{"formula": "CCHCHCHC at Al-terminated ZrAl₃(110) (D0₂₃ phase)", "xc": "rev-vdW-DF2", "Bader net charge Q_ads [e]": -3.35, "ΔΦ_ads at an area of 1.47 nm² per adsorbate [eV]": -0.14, "highest adsorbate normal-mode frequency (harmonic approximation) [cm⁻¹]": 3062}
{"formula": "AlN(10-10) with all Al on-top sites singly occupied by OH and all N on-top sites by H", "case": "band of the Al-O stretch of OH bonded to Al (mixed with the bend of OH bonded to Al; motion of the slab's own bonds; 4 modes per cell) at the reacting site before the step O-H* + HfCl4 → O-HfCl3* + HCl, cell area 0.9 nm²", "xc": "rev-vdW-DF2", "remark": "not checked against measurements", "integrated IR absorption intensity per cell, polarised along the surface normal [km/mol]": 210}
{"formula": "alpha-aluminium oxide", "sg": "R-3c, rhombohedral", "case": "chlorine incorporated on the oxygen sublattice next to yttrium incorporated on the aluminum sublattice, charge +2, spin 1/2, about C1 symmetry, nucleus: Al with 6 O at 1.84 to 1.96 Å, 1.93 Å from the atom with the most spin", "xc": "HSE06", "quadrupole coupling constant C_Q(²⁷Al) [MHz]": 3.28, "nuclear quadrupole coupling asymmetry η": 0.76, "net spin within the atom's Voronoi cell [electrons]": -0.002, "s contribution to the site's PAW-sphere spin magnetisation [electrons]": -0.002, "p-projected spin magnetization within the atom's PAW sphere [electrons]": -0.002, "atomic d spin population ρ_d (PAW sphere) [electrons]": 0.001}
{"formula": "β-Ga2O3", "sg": "C2/m", "case": "Si on Ga's site next to Zn on Ga's site, charge +1, spin 1/2, on the Ga site with 4 O at a mean 1.84 Å and the Ga site with 4 O at a mean 1.84 Å, about C1 symmetry", "xc": "HSE06", "summed spin population Σρ(Ga) [electrons]": -0.02, "summed spin population Σρ(O) [electrons]": 1.02, "summed spin population Σρ(Si) [electrons]": 0.00, "summed spin population Σρ(Zn) [electrons]": 0.00}
{"formula": "hafnium zirconate", "sg": "P2₁, monoclinic", "case": "rhenium incorporated on the zirconium sublattice, ordered alloy", "xc": "DD-RSH-CAM", "nearest-neighbour distance d_NN of Re (neighbour: O), charge +3 [Å]": 1.74, "off-center displacement of Re (charge state +3) [Å]": 0.07, "nearest-neighbour distance d_NN of Re (neighbour: O), charge +2 [Å]": 1.82, "off-center displacement of Re (charge state +2) [Å]": 0.04, "nearest-neighbour distance d_NN of Re (neighbour: O), charge +1 [Å]": 1.94, "off-center displacement of Re (charge state +1) [Å]": 0.06}
{"formula": "zinc-blende SiGe", "sg": "F-43m", "case": "Sn on Ge's site next to a vacancy of Si, an ordered alloy, charge 0, spin 1, about C3v symmetry, nucleus: Si with 3 Ge at 2.39 to 2.44 Å and 1 Sn at 2.70 Å, 4.31 Å from the atom with the most spin, mean of 3 alike", "xc": "HSE06", "remark": "the ground state is unsure; probably depends on the cell's size; the isotropic part lacks core polarization", "A_iso(²⁹Si) [MHz]": -25.2, "²⁹Si dipolar hyperfine coupling T (A∥ = a_iso + 2T) [MHz]": -4.22}
{"formula": "cyclo[CH2CH2CH2CHCH] adsorbed on Mo/N-terminated β-Mo2N(001)", "xc": "RPBE//rev-vdW-DF2", "remark": "the same calculation in rev-vdW-DF2 missed its lab check", "E_ads (negative if bound) [eV]": -0.25, "energy of formation from CH₄(g) and H₂(g) [eV]": 5.12}
{"formula": "monoclinic hafnium dioxide", "case": "zirconium incorporated on the hafnium sublattice next to the nitrogen interstitial, charge state +3", "xc": "r²SCAN", "remark": "such values missed their lab check, which had only other elements", "initial-state chemical shift of the hafnium 4f binding energy for one atom 3.3 Å from the centre of the defect, referenced to the perfect lattice [eV]": 0.75, "initial-state chemical shift of the hafnium 4f binding energy for one atom 3.5 Å from the centre of the defect, referenced to the perfect lattice [eV]": 0.84, "initial-state chemical shift of the hafnium 4f binding energy for one atom 3.6 Å from the centre of the defect, referenced to the perfect lattice [eV]": 0.47, "initial-state chemical shift of the hafnium 4f binding energy for one atom 3.7 Å from the centre of the defect, referenced to the perfect lattice [eV]": 0.67, "initial-state chemical shift of the hafnium 4f binding energy for one atom 3.8 Å from the centre of the defect, referenced to the perfect lattice [eV]": 0.49}
{"formula": "c-SrTiO₃:Ta (Pm-3m) with Ta_Ti on 12.5% of Ti sites, 2.1×10²¹ cm⁻³", "case": "periodic charge-neutral doping, pristine r2SCAN lattice constants, SOC not included", "xc": "HSE06 on r2SCAN geometries", "remark": "not checked against measurements; forms that distort the whole host were lower", "Fermi energy measured from the bottom of the conduction band [eV]": 0.279}
{"formula": "one Rh ad-atom on Rh(111) covered by 1.0 ML of pseudomorphic Co", "xc": "PBEsol", "remark": "not checked against measurements; a lower site may have been missed; it's partly embedded in the top layer; the added element's arrangement is assumed", "surface migration energy by the hopping mechanism, easiest direction [eV]": 0.267, "exchange diffusion barrier with a surface atom [eV]": 0.618}
{"formula": "monoclinic (P21/c) Hf0.5Zr0.5O2 with Y on 9.38% of the cation sites and V on 9.38% of the cation sites", "case": "stress-free, one quasi-random Hf13Zr13Y3V3O64 cell", "xc": "r²SCAN", "remark": "not checked against measurements; the polar phase is strongly distorted", "energy difference from the polar Pca2_1 phase, E − E(Pca2_1) [meV per formula unit]": -19.2}
{"formula": "V_O defect in the interface region of HfSiO₄ on Si(001)", "case": "0.7 Å into amorphous HfSiO₄ from interface 2, the lower Si(001) face against HfSiO₄, site bonded to 2 Hf + 1 Si", "xc": "HSE06", "remark": "one site in one model; this method missed its lab check", "isotropic Si-29 hyperfine coupling constant of the atom with the largest spin density, charge state +1 [MHz]": -193.9}
{"formula": "a-In-Zn-O (cation ratio In:Zn = 1:5)", "case": "Zn atom (bonded to 4 O; 3.10 Å from the defect) at an O vacancy holding one H (charge -1; as H on metal; the missing O was bonded to 2 In and 1 Zn; nearest metals In at 1.7 Å, Zn at 1.8 Å, In at 2.6 Å, Zn at 2.8 Å and In at 3.0 Å)", "xc": "LAK on r2SCAN geometries", "remark": "such values missed their lab check; a learned potential made the glass; it may ionize in a larger cell; metals trap two of the electrons, and in HSE06 such forms are almost never as stable as charge +1", "electric quadrupole interaction constant C_Q(⁶⁷Zn) [MHz]": 35.3}
{"formula": "4H-carborundum", "case": "magnesium incorporated on the silicon sublattice next to vanadium incorporated on the silicon sublattice, 4H polytype, charge +1, spin 1, on the hexagonal site of Si and the quasi-cubic site of Si, about Cs symmetry, nucleus: C with 3 Si at 1.84 to 1.86 Å and 1 Mg at 2.13 Å, with the most spin, mean of 2 alike", "xc": "DD-PBE0 on HSE06 geometries", "¹³C Fermi contact term a [MHz]": 15.1, "axial component b of the carbon-13 hyperfine tensor (A∥ = a + 2b) [MHz]": 19.9, "net spin within the atom's Voronoi cell [electrons]": 0.419}
{"formula": "polar Pca2₁ phase of HfO₂ with 12.5 cat.% Gd and compensating vacancies on 3.12% of O sites", "case": "lattice-matched to the polar phase's (001) plane under 0% biaxial strain, own minimum-energy orientation, cation disorder from a single Hf₂₈Gd₄O₆₂ SQS", "xc": "PBEsol", "remark": "not checked against measurements", "smallest pseudocubic lattice constant [Å]": 5.063, "intermediate pseudocubic lattice constant [Å]": 5.115, "longest pseudocubic lattice parameter [Å]": 5.250}
{"formula": "Si₃N₄/GaN stack with interfaces on the polar GaN faces", "case": "N atom (bonded to 1 H at 1.02 Å and 2 Si at 1.71 to 1.75 Å; 3.2 Å from the defect's centre; 2.2 Å into the amorphous Si3N4 from the interface at the N face (000-1) of GaN) at an N vacancy (charge +3; 5.3 Å into the amorphous Si3N4 from the interface at the N face (000-1) of GaN) in a stack", "xc": "PBEsol ΔSCF on HSE06 geometries", "remark": "atoms' shifts narrowly missed their lab check; one small model of the interface; includes a wider rearrangement of the stack", "N 1s chemical shift relative to the same atom in the absence of the defect [eV]": 0.50, "N 1s initial-state shift referenced to the same atom without the defect [eV]": 0.25, "core-hole screening contribution to the N 1s shift with respect to the same atom in the absence of the defect [eV]": 0.25}
{"formula": "an adlayer of NH on Al/Cu-terminated θ-CuAl2(101)", "case": "1.41 nm² cell", "xc": "rev-vdW-DF2", "remark": "lies above a mixture of thinner and denser layers in rev-vdW-DF2", "work function for an areal density of 2.1 adsorbates per nm² [eV]": 4.29, "q_Bader per adsorbate (average, 2.1 nm⁻²) [e]": -1.61}
{"formula": "the gas-phase protolysis InCl2F + HCl → InCl3 + HF", "xc": "ωB97X-D3(BJ)", "ΔS_rxn at 298 K and 1 bar [J/(mol K)]": -13.3, "ZPE correction to ΔH_rxn [kJ mol⁻¹]": 4.9}
{"formula": "the gas-phase reaction MoH2Cp2 + SiCl(OSiH3)3 → MoH2CpCl + Si(OSiH3)3(cyclo[CHCHCHCHCH])", "case": "second reactant: a molecular model of a chloride; surface modeled: silica", "xc": "ωB97X-D3(BJ)", "ΔS_rxn at 298 K and 1 bar [J/(mol K)]": 16.8}
{"formula": "wurtzite gallium mononitride", "sg": "P6₃mc, hexagonal", "case": "beryllium incorporated on the gallium sublattice next to iron incorporated on the gallium sublattice, charge 0, spin 3, about C1 symmetry, nucleus: Ga with 4 N at 1.93 to 1.95 Å, 3.16 Å from the atom with the most spin", "xc": "PBEsol on HSE06 geometries", "remark": "a state with opposed spins is lower; not HSE06's ground state; not a gapped ground state in this method", "⁶⁹Ga nuclear quadrupole coupling eQV_zz/h [MHz]": 11.2, "net spin within the atom's Voronoi cell [electrons]": 0.012}
{"formula": "SiHF₂-SiH₃ + OH⁻ + N(CH₃)₄⁺ (aqueous Si–Si cleavage, Si cluster model)", "case": "3 additional explicit water molecules, 1 M preassociated etchant, associative pathway", "xc": "PBE0-D3(BJ)/SMD//B3LYP-D4", "remark": "this method missed its lab check", "Gibbs free energy barrier at 25 °C (largest rise from the reactants or any preceding minimum) [kJ mol⁻¹]": 52.4, "log10 of the per-bond transition state theory rate in s⁻¹ at 25 °C with 1 M preformed etchant complex": 3.6}
{"formula": "diffusion of C along the Rh(111)–TaN(0001) coincidence boundary, with Ta-terminated WC-type TaN", "case": "domain-matched at 16:13 surface unit cells, 13.9° twist, TaN carrying strains of 1.5% and 1.5%", "xc": "RPBE", "remark": "the same calculation in r2SCAN missed its lab check; an idealized interface; metastable, as the host can rebuild around the defect", "Q ∥ [-101] (incl. any defect formation) [eV]": 1.93, "Q ∥ [1-21] (incl. any defect formation) [eV]": 1.93, "change in diffusion activation energy from bulk to boundary (direction of lowest activation energy) [eV]": 0.39, "activation enthalpy of s·δ·D_gb relative to volume diffusion, lowest-energy direction [eV]": -0.29}
{"formula": "wurtzite Al0.75Sc0.25N with Mg on 4.17% of the cation sites and Si on 4.17% of the cation sites", "case": "stress-free, one quasi-random Al32Sc12Si2Mg2N48 cell, uniform polarization reversal through the layered hexagonal structure", "xc": "r2SCAN+rVV10", "volume per cation at the transition state [Å^3]": 21.42, "c/a ratio at the saddle point": 1.290, "theoretical band gap (at the transition state) [eV]": 2.35}
{"formula": "a-In-Zn-O (cation ratio In:Zn = 1:2)", "case": "O atom (bonded to 1 In and 3 Zn at 1.91 to 2.12 Å) (the higher in coupling of 2 such), defect-free, melt-quenched sample 7", "xc": "LAK on r2SCAN geometries", "remark": "such values missed their lab check; a learned potential made the glass", "¹⁷O QCC (C_Q) [MHz]": 2.81}